{"formula": "LaCd₂SnGe", "sg": "I4mm", "xc": "PET-OMat-S (machine-learned potential)", "lowest optical phonon at the zone centre (negative if imaginary) [cm⁻¹]": 60.28}
{"formula": "Zr₂CoNi", "sg": "P2₁/m", "case": "(001) biaxial strain, ε∥ = +1%, ε⊥ = 0", "xc": "PBEsol", "lowest optical phonon at the zone centre (negative if imaginary) [cm⁻¹]": 90.04}
{"formula": "BaMg₃O₄", "sg": "Cmmm", "xc": "PET-OMAD-S (machine-learned potential)", "lowest optical phonon at the zone centre (negative if imaginary) [cm⁻¹]": -123.6}
{"formula": "CaAg₂SiS₄", "sg": "I4̄2m", "xc": "PBEsol", "lowest optical phonon at the zone centre (negative if imaginary) [cm⁻¹]": 27.33, "mean electronic relative permittivity": 6.091, "long-wavelength refractive index (mean over directions)": 2.468, "birefringence (extraordinary less ordinary index)": -0.031}
{"formula": "KTlIn₂Cl₄", "sg": "P2/m", "xc": "r2SCAN", "lowest optical phonon at the zone centre (negative if imaginary) [cm⁻¹]": -45.74, "mean electronic relative permittivity": 3.919, "long-wavelength refractive index (mean over directions)": 1.980}
{"formula": "La₂CuZn", "sg": "Pmm2", "xc": "PET-OMat-S (machine-learned potential)", "lowest optical phonon at the zone centre (negative if imaginary) [cm⁻¹]": 16.39}
{"formula": "Lu₂C₃N₆", "sg": "R32", "case": "under biaxial strain of +0.75% in the (101̄0) plane", "xc": "PBEsol", "lowest optical phonon at the zone centre (negative if imaginary) [cm⁻¹]": 79.09, "mean electronic relative permittivity": 3.970, "long-wavelength refractive index (mean over directions)": 1.992}
{"formula": "BaRuRhP₂", "sg": "I4̄m2", "xc": "MACE-MPA-0 (machine-learned potential)", "lowest optical phonon at the zone centre (negative if imaginary) [cm⁻¹]": 66.54}
{"formula": "In₄AlSb₅", "sg": "I4̄", "xc": "PET-OMat-S (machine-learned potential)", "lowest optical phonon at the zone centre (negative if imaginary) [cm⁻¹]": 45.99, "mean lattice thermal conductivity at 300 K [W/(m K)]": 8.217, "lattice thermal conductivity across the c axis at 300 K [W/(m K)]": 8.483, "lattice thermal conductivity along the c axis at 300 K [W/(m K)]": 7.684, "mean lattice thermal conductivity at 300 K with a single isotope of each element [W/(m K)]": 8.246}
{"formula": "AlSc2In3N6", "sg": "P3m1", "xc": "r2SCAN", "lowest optical phonon at the zone centre (negative if imaginary) [cm⁻¹]": 72.66, "mean lattice thermal conductivity at 300 K [W/(m K)]": 5.448, "lattice thermal conductivity across the c axis at 300 K [W/(m K)]": 6.035, "mean lattice thermal conductivity at 300 K with a single isotope of each element [W/(m K)]": 5.451}
{"formula": "NaAlSbH", "sg": "R3m", "xc": "PBEsol", "remark": "doubtful", "lowest optical phonon at the zone centre (negative if imaginary) [cm⁻¹]": 75.95}
{"formula": "Ni₂AuGa", "sg": "P4/mmm", "case": "under biaxial strain of -1.2% in the (001) plane", "xc": "HSE12s", "lowest optical phonon at the zone centre (negative if imaginary) [cm⁻¹]": 89.29}